First-principles data

[r²SCAN] rhombohedral Mn2S3 [#167]: density ρ = 3.80 g/cm^3, energy above the convex hull of competing phases = 55 meV atom⁻¹, cohesive energy of the solid = 3.93 eV per atom, DOS at EF = 0.36 per eV per atom
[r²SCAN+U+rVV10] tetragonal NaMnO2 [#141]: density ρ = 4.35 g/cm^3; vs measured: NaMnO2 (β, Pmmn): density = 4.2 g/cm³
[PBE] trigonal K2S2O6 [#164]: density ρ = 2.30 g/cm^3, energy above the convex hull of competing phases = 45 meV atom⁻¹, cohesive energy of the solid = 4.27 eV per atom; vs measured: K2S2O6 (hexagonal, P321): density = 2.27 g/cm³
[r²SCAN] NaEuTi2O6 [Cm]: density ρ = 5.40 g/cm^3, energy above the convex hull of competing phases = 24 meV atom⁻¹, cohesive energy of the solid = 6.09 eV per atom
[r²SCAN] alpha-CdIn2Se4: density ρ = 5.32 g/cm^3, energy above the convex hull of competing phases = -23 meV atom⁻¹, cohesive energy of the solid = 3.02 eV per atom; vs measured: density = 5.54 g/cm³ (tetragonal pseudocubic)
[r²SCAN] cubic Cs2AuInF6 [#225]: density ρ = 6.04 g/cm^3, energy above the convex hull of competing phases = 137 meV atom⁻¹, cohesive energy of the solid = 3.68 eV per atom
[r²SCAN+rVV10] trigonal Bi7Se9Br3 [#143]: density ρ = 6.82 g/cm^3, energy above the convex hull of competing phases = 57 meV atom⁻¹, cohesive energy of the solid = 2.93 eV per atom
[r²SCAN] hexagonal LuZnGa [#186]: density ρ = 9.17 g/cm^3, energy above the convex hull of competing phases = -82 meV atom⁻¹, cohesive energy of the solid = 3.50 eV per atom, DOS at EF = 0.14 per eV per atom
[r²SCAN] orthorhombic Ti9Ge [#38]: density ρ = 4.98 g/cm^3, energy above the convex hull of competing phases = 59 meV atom⁻¹, cohesive energy of the solid = 4.74 eV per atom, DOS at EF = 0.95 per eV per atom
[r²SCAN] WNiSi [Cmcm]: density ρ = 12.36 g/cm^3, energy above the convex hull of competing phases = -74 meV atom⁻¹, cohesive energy of the solid = 6.18 eV per atom, DOS at EF = 0.42 per eV per atom
[PBE] cubic Ir2Si [#225]: density ρ = 15.21 g/cm^3, energy above the convex hull of competing phases = 46 meV atom⁻¹, cohesive energy of the solid = 6.88 eV per atom, DOS at EF = 0.85 per eV per atom; vs measured: Ir2Si (Pnma): density = 17.066 g/cm³ (X-ray)
[r²SCAN] Sc3Be4Ge4 [P-3m1]: density ρ = 4.45 g/cm^3, energy above the convex hull of competing phases = 55 meV atom⁻¹, cohesive energy of the solid = 4.38 eV per atom, DOS at EF = 0.34 per eV per atom
[HSEsol] tetragonal KMgTlSb2 [#119]: density ρ = 5.31 g/cm^3
[r²SCAN+rVV10] triclinic CsTlSn2Te6 [#1]: density ρ = 5.64 g/cm^3, energy above the convex hull of competing phases = 37 meV atom⁻¹, cohesive energy of the solid = 2.90 eV per atom
[r²SCAN] hexagonal Lu3NiAl5 [#189]: density ρ = 7.06 g/cm^3, energy above the convex hull of competing phases = -7 meV atom⁻¹, cohesive energy of the solid = 4.55 eV per atom, DOS at EF = 0.27 per eV per atom
[r²SCAN] hexagonal Cs2Hg3In3 [#187]: density ρ = 6.33 g/cm^3, energy above the convex hull of competing phases = 79 meV atom⁻¹, cohesive energy of the solid = 1.44 eV per atom, DOS at EF = 0.30 per eV per atom
[r²SCAN] triclinic La4Al5Si3H4 [#1]: density ρ = 4.52 g/cm^3, cohesive energy of the solid = 4.13 eV per atom, DOS at EF = 0.403 per eV per atom
[r²SCAN] orthorhombic YPt2Ga3 [#65]: density ρ = 10.91 g/cm^3, cohesive energy of the solid = 4.80 eV per atom, DOS at EF = 0.29 per eV per atom
[r²SCAN+rVV10] eriochalcite (CuCl2·2H2O): density ρ = 2.65 g/cm^3, energy above the convex hull of competing phases = -2 meV atom⁻¹, cohesive energy of the solid = 3.40 eV per atom; vs measured: density = 2540 kg/m³ (298 K)
[r²SCAN] orthorhombic EuHfS3 [#62]: density ρ = 6.28 g/cm^3, energy above the convex hull of competing phases = -17 meV atom⁻¹, cohesive energy of the solid = 5.57 eV per atom
[r²SCAN+U] cubic ScMoF6 [#225]: density ρ = 3.14 g/cm^3, energy above the convex hull of competing phases = 6 meV atom⁻¹
[r²SCAN] tetragonal Co4Rh [#87]: density ρ = 9.66 g/cm^3, energy above the convex hull of competing phases = 19 meV atom⁻¹, cohesive energy of the solid = 4.86 eV per atom, DOS at EF = 0.75 per eV per atom
[PBE] tetragonal BaLaScO4 [#107]: density ρ = 5.85 g/cm^3, energy above the convex hull of competing phases = 51 meV atom⁻¹, cohesive energy of the solid = 6.45 eV per atom
[r²SCAN] orthorhombic Rb3RhO3 [#63]: density ρ = 4.38 g/cm^3, energy above the convex hull of competing phases = 0 meV atom⁻¹, cohesive energy of the solid = 3.54 eV per atom
[r²SCAN] cubic NaLiBa2F6 [#225]: density ρ = 5.12 g/cm^3, energy above the convex hull of competing phases = 44 meV atom⁻¹, cohesive energy of the solid = 4.90 eV per atom
[PBE] rhombohedral CsNaCl2 [#166]: density ρ = 2.89 g/cm^3, energy above the convex hull of competing phases = 62 meV atom⁻¹, cohesive energy of the solid = 3.03 eV per atom
[r²SCAN] hexagonal Ti3Cr3SiP2 [#189]: density ρ = 5.25 g/cm^3, energy above the convex hull of competing phases = -1 meV atom⁻¹, cohesive energy of the solid = 4.81 eV per atom, DOS at EF = 0.45 per eV per atom
[r²SCAN] monoclinic La10Pb5I2 [#8]: density ρ = 7.67 g/cm^3, energy above the convex hull of competing phases = 9 meV atom⁻¹, cohesive energy of the solid = 4.18 eV per atom, DOS at EF = 0.58 per eV per atom
[rev-vdW-DF2] monoclinic Lu4O4TeSe [#10]: density ρ = 9.42 g/cm^3, energy above the convex hull of competing phases = 48 meV atom⁻¹
[PBEsol] tetragonal CoIrGa [#123]: density ρ = 14.11 g/cm^3, DOS at EF = 0.66 per eV per atom
[r²SCAN] hexagonal LiCoGe [#194]: density ρ = 6.34 g/cm^3, cohesive energy of the solid = 3.50 eV per atom, DOS at EF = 0.63 per eV per atom
[r²SCAN] cubic Tm6AuSiN2 [#225]: density ρ = 10.72 g/cm^3, energy above the convex hull of competing phases = 73 meV atom⁻¹, DOS at EF = 0.29 per eV per atom